Calculated properties

Ni3Zn2Ge4 (P-3m1), (0001) surface, no spin / r2SCAN / vacuum work function: 4.9 eV
tetragonal Ni4Pd2In2N(100) (#139), treated as non-magnetic / r2SCAN / vacuum work function: 4.6 eV
Sc2AsS (R-3m), (10-14) surface / r2SCAN / vacuum work function: 3.2 eV
orthorhombic Ho3Cu3AlSi2(101) (#62) / r2SCAN / vacuum work function: 3.2 eV
Cu3Te2Se (P-3m1), (0001) surface / r2SCAN / vacuum work function: 5.0 eV
tetragonal Pb4LaTe5(112) (#139) / r2SCAN / vacuum work function: 3.2 eV
TiCuGe (I4/mmm), (001) surface / r2SCAN / vacuum work function: 3.6 eV
Ta3Be2Si (Cmcm), (113) surface / LDA / vacuum work function: 4.9 eV
V3Ni9Cu3Zn (P21/m), (001) surface, no spin / r2SCAN / vacuum work function: 4.9 eV
orthorhombic HfMo2N4(121) (#58) / r2SCAN / vacuum work function: 4.2 eV
tetragonal Hf2RuTe2(001) (#139) / r²SCAN+rVV10 / vacuum work function: 4.0 eV
hcp Ir (P63/mmc), (0001) surface / r2SCAN / vacuum work function: 5.6 eV [observed: Ir (A1 (fcc), Fm-3m): work function 5.03 eV (thermionic emission)]
tetragonal ZrCuGe2(102) (#129) / r2SCAN / vacuum work function: 4.4 eV
L21 Co2VSi(110) / r2SCAN / vacuum work function: 4.7 eV
Ti6InGa2 (C2/m), (10-1) surface / r2SCAN / vacuum work function: 4.1 eV
hexagonal ZnRe3N6(0001) (#193) / PBEsol / vacuum work function: 5.0 eV
tetragonal CeRu2P2(001) (#139) / r2SCAN / vacuum work function: 1.7 eV
orthorhombic Ta3B4(001) (#71) / r2SCAN / vacuum work function: 4.1 eV
perovskite CaMoO3(100) / r2SCAN / vacuum work function: 3.3 eV
MnP-type CoP(210) / r2SCAN / vacuum work function: 5.2 eV
hexagonal Hf3Ta2Si3(0001) (#193) / r2SCAN / vacuum work function: 3.6 eV
tetragonal FeCoNi2(111) (#123) / r2SCAN / vacuum work function: 4.9 eV
monoclinic La2Ni2Ir(001) (#12), treated as non-magnetic / r2SCAN / vacuum work function: 2.3 eV
WIr4Tl (I4/mmm), (001) surface / r2SCAN / vacuum work function: 3.7 eV